Computed values

rubidium tetrachlorocuprate (Rb₂CuCl₄) [Cmce] by r²SCAN+U+rVV10 → Curie point 20 K, mean-field estimate of the ordering temperature 48 K, asymptotic Curie temperature 48 K, magnon band width 49 meV
YIr2Ga5 [Immm] by r²SCAN → calculated E_gap with SO coupling 0.00 eV
MgPmRbBr₆ [P3̄1c] by r²SCAN+rVV10 → effective mass of electrons 2.60 mₑ
ZrK₂TeSe₂ [Cmcm] by r²SCAN+rVV10 → K 3p electron count per atom (filled states) 6.0, occupied K 3p band center relative to the valence band maximum -14.02 eV, Zr 4d electron count per atom (filled states) 2.8, Te 5s electron count per atom (filled states) 1.8, occupied Te 5s band center relative to the valence band maximum -9.87 eV, Te 5p electron count per atom (filled states) 4.8
RuSi [Immm] by r²SCAN → bulk modulus B 245 GPa
ordered Sr₀.₅Ca₂.₅P₂ [C2/m] by r²SCAN+rVV10 → elastic tensor component C11 39.1 GPa, elastic tensor component C12 45.5 GPa, elastic tensor component C13 9.1 GPa, elastic tensor component C22 97.3 GPa, elastic tensor component C23 27.4 GPa, elastic tensor component C33 122 GPa
La₃Se₄O₁₂F [P6₃mc] by r²SCAN → O 2p electron count per atom (filled states) 4.8, occupied O 2p band center relative to the valence band maximum -2.11 eV, F 2p electron count per atom (filled states) 5.5, occupied F 2p band center relative to the valence band maximum -3.41 eV
GaTi₂Si₃ [Amm2] by r²SCAN → mean Bader basin volume V_Bader of Ti 10.1 Å3, mean Bader basin volume V_Bader of Ga 15.0 Å3, mean Bader basin volume V_Bader of Si 17.4 Å3
Al₂La₃Si₂ [C2/m] by r²SCAN → EFG V_zz (Al) 0.35 ×10²¹ V/m², η_Q(Al) 0.70, Al NQCC (absolute value) 1.26 MHz, highest zero-field quadrupole resonance frequency of the Al nuclei 0.350 MHz, EFG V_zz (Si) 2.77 ×10²¹ V/m², η_Q(Si) 0.86
Y₂CaO₄ [Fd3̄m] by r²SCAN → modulus of hydrostatic compression 120 GPa
BaAg2SiTeSe3 [Cm] by r²SCAN+rVV10 → nearest-neighbour bond length d(Si–Se) 2.27 Å, nearest-neighbour bond length d(Si–Te) 2.51 Å, nearest-neighbour bond length d(Ag–Se) 2.67 Å, nearest-neighbour bond length d(Ba–Se) 3.39 Å
hafnium diantimonide (HfSb₂) [P4/nmm] by r²SCAN → density of states at the Fermi level 0.37 per eV per atom
Cu2Zn4Al [Cmmm] by r²SCAN → plasma frequency ω_p 6.56 eV, Fermi velocity v_F (rms) 10.6 ×10⁵ m/s, product of resistivity and mean free path 13.1 ×10⁻¹⁶ Ω m², lowest Drude plasma frequency 6.07 eV, largest intraband plasma frequency 7.24 eV, ρλ along the most favorable axis 11.8 ×10⁻¹⁶ Ω m²
ZnRuSb₆ [C2/m] by r²SCAN+rVV10 → Zn NQCC (absolute value) 2.73 MHz, highest zero-field quadrupole resonance frequency of the Zn nuclei 0.787 MHz
RuKH₂Br₈ [C2/m] by r²SCAN+rVV10 → VB1–VB2 splitting in the spin channel of the VBM 0.11 eV
ZnNiP4O12 [C2/c] by r²SCAN+U → c-axis hole effective mass 3.1 mₑ, b-axis hole mass m_h,b 4.3 mₑ
Heusler Zn₂AuAg by r²SCAN → D(E_F) with spin-orbit interaction 0.23 per eV per atom
ordered Sr₁.₅Ca₀.₅Zn [P4mm] by r²SCAN → atomic volume 35.4 Å³ per atom
NiRh2Se4 [C2/m] by r²SCAN → K/μ 2.01, longitudinal speed of sound 4.20 km/s, shear-wave speed c_s 2.30 km/s, Debye sound velocity v_D 2.56 km/s, Debye temperature 289 K, minimal lattice thermal conductivity (k_min) 0.70 W/m-K
V₂PaTl₃Te₆ [C2/m] by r²SCAN+rVV10 → μ_Pa 0.49 Bohr magnetons, μ_V 2.55 Bohr magnetons
HfFe6Ge6 [P6/mmm] by r²SCAN → Bader partial charge averaged over Hf sites 1.55 e, Bader partial charge averaged over Fe sites 0.15 e, Bader partial charge averaged over Ge sites -0.41 e
C₃H₉Cl₃GaSb [Pnma], 121Sb Mössbauer resonance by r²SCAN+rVV10 → Sb isomer shift δ (vs. InSb) 2.40 mm/s, quadrupolar coupling constant at the Sb nucleus 4.21 mm/s, EFG V_zz (Sb) -9.61 ×10²¹ V/m², η_Q(Sb) 0.17
Tc₂HgYO₈ [P3̄m1] by r²SCAN+rVV10 → Bader partial charge averaged over Y sites 2.32 e, Bader partial charge averaged over Hg sites 0.15 e, Bader partial charge averaged over Tc sites 2.54 e, Bader partial charge averaged over O sites -0.94 e
C₁₂H₁₅BrN₂O₂ [P2₁/m] by r²SCAN+rVV10 → effective electron mass in the b direction 6.3 mₑ, electron effective mass along [100] 9.1 mₑ
Zn₂CuHf [Cmcm] by r²SCAN → formation enthalpy -0.22 eV/atom
Y6GeC2S3 [C2/m] by r²SCAN → reflectivity at 450 nm 27 %, reflectivity at 550 nm 32 %, reflectivity at 633 nm 33 %, reflectivity at 650 nm 33 %
LaNi3AuGa [P2/m] by r²SCAN → mean Bader basin volume V_Bader of La 20.2 Å3, mean Bader basin volume V_Bader of Ni 13.3 Å3, mean Bader basin volume V_Bader of Au 22.0 Å3, mean Bader basin volume V_Bader of Ga 13.9 Å3
CoSr₂LiN₂ [P4₂/mnm] by r²SCAN → K/μ 2.04, longitudinal speed of sound 5.23 km/s, shear-wave speed c_s 2.85 km/s, Debye sound velocity v_D 3.17 km/s, Debye temperature 363 K, minimal lattice thermal conductivity (k_min) 0.90 W/m-K
Pt₂MoGe₂Si [Pmc2₁] by r²SCAN → absorption cross section per unit volume of a small sphere in water from 400 to 700 nm 9.1 μm²/μm³, absorption cross section per unit volume of a small sphere in water from 700 to 1350 nm 3.8 μm²/μm³
WBa₂K₃O₆ [P1̄] by r²SCAN+U → atomic volume 17.9 Å³ per atom
SrTe₃O₈ [C2/c] by r²SCAN → energy above the convex hull 0.0 meV per atom, E_coh per atom 4.15 eV/atom, volumetric mass density 5.71 g/cm^3, SOC-corrected formation energy -1.519 eV/atom
InMn₂Zr₂ [Cmmm] by r²SCAN → magnetic moment per atom 1.54 μB/atom